## neutral Co atom interacting with a neutral Xe atom in vacuum, pair energy minus the sum of the isolated-atom energies, lowest state found
scalar-relativistic LDA results
remark: not checked against measurements
energy relative to the separated atoms at R = 2.2 Å: -0.097 eV
energy relative to the separated atoms at R = 2.4 Å: -0.172 eV
energy relative to the separated atoms at R = 2.6 Å: -0.298 eV
energy relative to the separated atoms at R = 2.8 Å: -0.298 eV

## amorphous InGaZnO4 cooled from the melt at 3 K/ps, In atom (neighbours O at 2.12, 2.13, 2.18, 2.55 and 2.57 Å; H at 1.77 Å; nearest metal Ga at 3.31 Å; 1.77 Å from the defect) at an O vacancy holding one H (charge 0; as H on metal; the missing O was bonded to 1 In, 1 Ga and 2 Zn; nearest metals Ga at 1.8 Å, Zn at 2.1 Å, In at 2.4 Å, Zn at 2.5 Å and Ga at 3.5 Å)
LAK on r2SCAN geometries results
remark: a learned potential made the glass; it may ionize in a larger cell; this form is never the stable one in HSE06
s-projected atomic spin population (PAW sphere): 0.007 electrons
np↑ − np↓ within the atomic PAW sphere: 0.008 electrons
spin-up minus spin-down d occupation in the atom's PAW sphere: 0.002 electrons